DFT results

Crystal & Space group & Theory & Formation energy from the elements [eV per atom] \\
\hline
PtTe & R-3m & PBEsol & -0.35 \\